Formula	Case	Method	Remark	Result
t-HfO₂ (001) slab in vacuum (P42/nmc, 2 cation layers)	indexed on a 3.6 × 3.6 × 5.2 Å cell, with 2 H2O taken up on each face per 25 Å² cell	r2SCAN+rVV10	not checked against measurements; it may have no barrier to the lower form; only metastable	ΔE vs. bulk m-phase (P21/c) and free H₂O at 0 K 135.7 meV per cation; relative energy (vs. this slab's lowest-energy structure found) 170 meV per cation
a free-standing (201) film of 8 cation layers cut from antipolar orthorhombic (Pbca) Hf0.5Zr0.5O2	indexed on a 10.0 × 5.2 × 5.1 Å cell, Hf and Zr in alternate planes, with 6 H2O taken up on each face per 75 Å² cell	one-shot HSE06 on r2SCAN+rVV10 orbitals and geometries	not checked against measurements	ΔE vs. bulk m-phase (P21/c) and free H₂O at 0 K 38.6 meV per cation; energy of the uncleaved crystal above the bulk monoclinic phase (space group P21/c) 54.8 meV per cation
slab model of the orthorhombic Pca21 ZrO₂ (101) surface (free-standing, 6 cation layers)	polar axis c, with 3 H2O taken up on each face and 1 × (H⁺ taken off on the positive face and H⁺ added on the negative face) per 37 Å² cell	PBEsol on r2SCAN+rVV10 geometries	not checked against measurements	ΔE vs. bulk m-phase (P21/c) and free H₂O at 0 K -20.4 meV per cation